First-principles data

We ran PBEsol (partly with r2SCAN force constants) + T-matrix and Boltzmann transport on the Ni_Ga defect in β-gallia (octahedral Ga site, charge -1, 2 unpaired electrons, no free-carrier scattering, 1e20 defects/cm³, 300 K, relaxation-time approximation) (remark: the same calculation in r2SCAN missed its lab check on dopants that give free carriers; the defect's scattering is probably a little low; leaves out scattering by the defect's spin or reorientation) and found that its phonon frequency (below which 50% of the heat is carried) is 2.2 THz and its phonon mean free path (below which 50% of the heat is carried) is 75 nm.
When N-for-Se substitution in a freestanding 1T-phase HfSe2 monolayer is calculated with r2SCAN+rVV10, the most stable charge with Fermi level in mid gap is -1 e.
When the reaction [C5H9O2]* + Hf(NMe2)4 → NMe2* + [C5H9O2]Hf(NMe2)3* (Hf(NMe2)4 = tetrakis(dimethylamido)hafnium) at a full inhibitor layer of pivalic acid (bound by tBuCOOH + OH* → C5H9O2* + H2O; 3.3 per nm²), less one molecule per cell, on amorphous HfO2 with 6.7 OH per nm² (1.19 nm² cell) is calculated with HSE06-D3(BJ)//r2SCAN+rVV10 (remark: not checked against measurements; from a constrained structure, not a true saddle; one patch of a glass that a learned potential made), the transition-state energy (relative to the separated reactants) is -0.27 eV and the activation barrier (from the adsorbed state) is 0.86 eV.
When the In_Si defect in 4H-silicon carbide (P63mc) (4H polytype, charge 0, spin 1/2, on the hexagonal site of Si, about C1 symmetry, nucleus: C with 3 Si at 1.85 to 1.86 Å and 1 In at 2.18 Å, with the most spin) is calculated with HSE06 hybrid DFT, the principal ¹³C hyperfine value (smallest in size) is -2.20 MHz, the principal ¹³C hyperfine value (middle in size) is -2.41 MHz, the principal ¹³C hyperfine value (largest in size) is 88.9 MHz and the core-polarization part of the isotropic ¹³C hyperfine coupling is -35.4 MHz.
When Si-H scission by H2O (aq., Si(SiH3)(SnH3)(OH)-H cluster for SiGeSn) (in neat water with 3 additional explicit waters, direct route without adduct formation) is calculated with ωB97M-V/C-PCM//B3LYP-D4 (remark: this method missed its lab check), the Gibbs energy barrier at 25 °C (largest rise from the reactants or any minimum reached first) is 117.7 kJ/mol and the log10 of the Eyring rate per bond in s⁻¹ (25 °C, in pure water) is -7.8.
When the gas-phase dissociative ionization e⁻ + NMe2 → NMe⁺ (rearranged) + CH3 + 2 e⁻ (parent molecule: dimethylaminyl radical) is calculated with ωB97M-V//ωB97X-D3(BJ) (remark: not checked against measurements), the thermochemical threshold energy at 0 K is 10.65 eV.
When the Ta_Al defect in aluminum arsenide (AlAs) (μ_i = μ_i(pure element) for every species) is calculated with r2SCAN with HSE06 band edges (remark: not checked against measurements), the formation energy with Fermi level in mid gap is 2.75 eV and the most stable charge with Fermi level in mid gap is 1 e.
We ran rev-vdW-DF2 on the band of the free N-H stretch of weakly hydrogen-bonded NH2 bonded to Hf and Si (one mode per cell) at the reacting site before the step N-HfCl3* + NH3 → N-HfCl2(NH2)* + HCl (earlier: HfCl4 binds at N-H and loses Cl as HCl) on β-Si3N4(0001) surface terminated with 6.0 NH2 and 6.0 NH per nm² (simulation cell of 1.5 nm²) and found that its mean length of the stretching bonds is 1.027 Å.
We ran LC-ωPBE-D3(BJ)/SMD//B3LYP-D4 on the aqueous cleavage of the Ge-Ge bond of Ge(GeH3)(OH)2-GeH3 (a cluster model of germanium) by acid hydrolysis with H3O⁺ (explicit solvation by 3 extra waters, 1 molar etchant, direct channel, not via an adduct) (remark: this method missed its lab check; probably too high, as the hydronium must stay beside the bond) and found that its Gibbs energy of the reactant complex relative to the separated reactants (25 °C) is 16.5 kJ/mol, its Gibbs energy of the transition state relative to the separated reactants (Ge-O forms, Ge-Ge breaks and H transfer, 25 °C) is 193.1 kJ/mol and its Gibbs energy of the product complex relative to the separated reactants (25 °C) is 21.2 kJ/mol.
We ran RPBE on r2SCAN geometries on the Pd_Si defect in orthorhombic nickel monosilicide (NiSi) (Pnma) (remark: not checked against measurements; may not be converged with the cell's size) and found that its solution energy (against bulk Pd and bulk Si) is 1.02 eV.
We ran r2SCAN+rVV10//rev-vdW-DF2 on PF on Si-terminated RhSi(011) in the MnP structure, indexed with b < a < c (remark: the same calculation in rev-vdW-DF2 missed its lab check) and found that its formation energy (against HF(g), PH3(g) and H2(g)) is -1.28 eV.
When Ir(CO)4 on Ir(111) is calculated with rev-vdW-DF2 (remark: a ligand is bound by another atom than usual; some starts fell apart, so it may be short-lived), the net Bader charge on the adsorbate is -0.48 e, the work function change on adsorption (one adsorbate per 1.03 nm²) is 0.36 eV and the highest harmonic wavenumber of the adsorbate is 2036 cm-1.
We ran transition-state theory on r2SCAN+rVV10 on the reaction Ru(tmm)(CO)3 → Ru(tmm)(CO)2* + CO* (Ru(tmm)(CO)3 = tricarbonyl(trimethylenemethane)ruthenium) at a full inhibitor layer of benzenethiol (bound by PhSH → C6H5S* + ½ H2; 5.4 per nm²) on clean Cu(111) (1.48 nm² supercell, gas pressure 10 Pa) (remark: not checked against measurements; a surface atom is drawn up, over an unknown barrier; from a constrained structure, not a true saddle; with estimated vibrations) and found that its Arrhenius activation energy of the reaction from the adsorbed state (250 °C) is 3.13 eV, its log10 of the prefactor of the reaction from the adsorbed state in s⁻¹ (250 °C) is 13.0, its log10 of the rate constant of the reaction from the adsorbed state in s⁻¹ (250 °C) is -17.1 and its log10 of the reaction probability per collision (250 °C) is -32.0.
When the reaction HfCl4 → HfCl3* + Cl* on clean Co(0001) (0.84 nm² supercell, gas pressure 10 Pa) is calculated with transition-state theory on optB88-vdW//r2SCAN+rVV10 (remark: r2SCAN+rVV10 missed its lab check on sticking probabilities; the product can fall back, so it assumes a further step that takes 1 s), the log10 of the net rate per site in s⁻¹, ignoring competing reactions (150 °C) is 0.5, the log10 of the net rate per site in s⁻¹, ignoring competing reactions (250 °C) is 0.5, the log10 of the net rate per site in s⁻¹, ignoring competing reactions (350 °C) is 0.4 and the log10 of the net rate per site in s⁻¹, ignoring competing reactions (450 °C) is -0.1.
When Sr-substituted polar orthorhombic HfO2 with Sr on 6.25% of cation sites and 3.12% of the O sites vacant to compensate it (fully relaxed at zero stress, one Hf30Sr2O62 special quasirandom structure, uniform switching path that exchanges the polar and spacer layers) is calculated with HSE06 on r2SCAN+rVV10 geometries (remark: the band's highest image may be no saddle), the computed band gap (at the transition state) is 5.61 eV.
We ran rev-vdW-DF2//r2SCAN+rVV10 on the reaction [C2H3O2]* + Hf(NMe2)4 → NMe2* + [C2H3O2]Hf(NMe2)3* (Hf(NMe2)4 = tetrakis(dimethylamido)hafnium) at a full inhibitor layer of acetic acid (bound by AcOH → C2H3O2* + ½ H2; 7.6 per nm²), less one molecule per cell, on bare Ru(0001) (1.57 nm² cell) (remark: not checked against measurements) and found that its transition-state energy (relative to the separated reactants) is 1.86 eV and its activation barrier (from the adsorbed state) is 2.38 eV.